Formula	Case	Functional	Remark	Quadrupole coupling eQVzz/h of ⁴⁷Ti [MHz]	Field-gradient asymmetry η
wurtzite aluminum nitride	Ti_Al–Y_Al pair, charge -1, spin 1, about Cs symmetry, nucleus: Ti with 5 N at 2.04 to 2.69 Å, part of the defect and with the most spin	HSE06 hybrid DFT	not checked against measurements	9.16	0.04
anatase titanium dioxide	N_O–N_O pair, charge +1, spin 1/2, about Cs symmetry, nucleus: Ti with 5 O at 1.93 to 2.01 Å and 1 N at 2.05 Å, 2.05 Å from the atom with the most spin	HSE06 hybrid DFT	not checked against measurements; this charge is never the stable one	15.2	0.80